Computed values

Calculations on diffusion of the pair of substitutional Si and a vacancy on Ti sites along the Σ13 (510)[001] symmetric tilt grain boundary in rock-salt TiN with PBEsol (remark: not checked against measurements; not relaxed in its magnetic state) yield an energy of the defect at the boundary minus that of the same defect in bulk TiN of -1.20 eV.